Crystal & Symmetry & System & Method & Remark & Result \\
\hline
InAl2Sb3 & I-4m2 & neutral In-on-Al antisite, 30-atom supercell, referenced to the pure elements & r²SCAN & - & defect formation enthalpy ΔH_f 0.03 eV \\
Co2NiCu2 (001) & Immm & 6.2 Å thin film & GGA-PBEsol & - & surface energy per unit area 3.19 J m-2 \\
Bi2Sb2SeS3Te2 & Pm & - & PBE+D3(BJ) & doubtful & electron effective mass m* 0.15 m₀ \\
GaBSb2 & P3m1 & (11-20) surface, 6.0 Å film & GGA-PBEsol & - & E_vac − E_F 4.16 eV \\